DFT-r2SCAN predicts that orthorhombic BaYCuSe3 in Cmcm has an optical dielectric constant calculated with r2SCAN of 6.77.

DFT-PBE predicts that tetradymite-type Bi2TeSe2 has a crystallographic density D_x of 6.90 g/cc, an energy above the convex hull of competing phases of 33 meV per atom and an atomization energy per atom of 2.86 eV/atom. Experiment gives it a density of 7.94 g/cm³ (tetradymite structure, from X-ray cell).